[r²SCAN] Ti2Mo2Ru(110) surface (I4/mmm, tetragonal), 4.4 Å film: nearest-neighbor distance averaged over all atoms = 2.470 Å, z_max − z_min of the slab's atomic positions = 2.043 Å, minimum atomic pair distance r_min = 2.456 Å
[PBEsol] CaRhSi(100) surface (P4/nmm, tetragonal), 6.1 Å film: nearest-neighbor distance averaged over all atoms = 2.543 Å, z_max − z_min of the slab's atomic positions = 4.597 Å, minimum atomic pair distance r_min = 2.330 Å
[r²SCAN] TaW3Mo4 (Immm), (010) surface, 6.7 Å film: nearest-neighbor distance averaged over all atoms = 2.693 Å, z_max − z_min of the slab's atomic positions = 4.480 Å, minimum atomic pair distance r_min = 2.668 Å
[PBEsol] HgZn2S3, (11-20)-cut slab, about 8 Å thick (on the ordered crystal's own axes), with Te for the outermost S: nearest-neighbor distance averaged over all atoms = 2.331 Å, thickness excluding van der Waals radii = 7.559 Å, nearest-neighbour separation between a substitutional atom and the host film = 2.571 Å
[r²SCAN] Cu3Ge(111) surface (Pm-3m, cubic), 14.8 Å film: nearest-neighbor distance averaged over all atoms = 2.574 Å, z_max − z_min of the slab's atomic positions = 13.00 Å, minimum atomic pair distance r_min = 2.549 Å
[HSE06] TiGeN2O (Cc), (010) surface, 6.0 Å film: nearest-neighbor distance averaged over all atoms = 1.760 Å, z_max − z_min of the slab's atomic positions = 5.589 Å, minimum atomic pair distance r_min = 1.720 Å
[r²SCAN] RuNi4 (I4/m), (110) surface, 4.0 Å film: nearest-neighbor distance averaged over all atoms = 2.402 Å, z_max − z_min of the slab's atomic positions = 2.997 Å, minimum atomic pair distance r_min = 2.398 Å
[r²SCAN] SrTiO3(100) surface (P21/m, monoclinic), 10.8 Å film: nearest-neighbor distance averaged over all atoms = 1.945 Å, z_max − z_min of the slab's atomic positions = 9.404 Å, minimum atomic pair distance r_min = 1.722 Å
[r²SCAN] NiPo(10-10) surface (P63/mmc, hexagonal), 10.8 Å film: nearest-neighbor distance averaged over all atoms = 2.665 Å, z_max − z_min of the slab's atomic positions = 9.517 Å, minimum atomic pair distance r_min = 2.577 Å
[r²SCAN] AuSn4Sb2 (C2/m), (100) surface, 5.9 Å film: nearest-neighbor distance averaged over all atoms = 2.854 Å, z_max − z_min of the slab's atomic positions = 4.622 Å, minimum atomic pair distance r_min = 2.793 Å
[PBEsol] CaGaAl2, (001)-cut slab, about 11 Å thick (on the ordered crystal's own axes), with In for the outermost Al: nearest-neighbor distance averaged over all atoms = 2.707 Å, thickness excluding van der Waals radii = 10.72 Å, nearest-neighbour separation between a substitutional atom and the host film = 2.778 Å
[HSE06] CdS (R3m), (11-20) surface, 6.2 Å film: nearest-neighbor distance averaged over all atoms = 2.481 Å, z_max − z_min of the slab's atomic positions = 4.405 Å, minimum atomic pair distance r_min = 2.448 Å
[r²SCAN] LiCrSe2(11-20) surface (R-3m, rhombohedral), 11.0 Å film: nearest-neighbor distance averaged over all atoms = 2.507 Å, z_max − z_min of the slab's atomic positions = 9.422 Å, minimum atomic pair distance r_min = 2.417 Å
[PBEsol] CoSn2 (I4/mcm), (101) surface, 6.1 Å film: nearest-neighbor distance averaged over all atoms = 2.575 Å, z_max − z_min of the slab's atomic positions = 4.713 Å, minimum atomic pair distance r_min = 2.529 Å
[r²SCAN] MoSn2O6 (P42/mnm), (001) surface, 4.9 Å film: nearest-neighbor distance averaged over all atoms = 1.944 Å, z_max − z_min of the slab's atomic positions = 3.115 Å, minimum atomic pair distance r_min = 1.880 Å
[HSE06] ordered GaP0.6As0.4(010) surface (Imm2, orthorhombic), 9.8 Å film: nearest-neighbor distance averaged over all atoms = 2.371 Å, z_max − z_min of the slab's atomic positions = 8.285 Å, minimum atomic pair distance r_min = 2.330 Å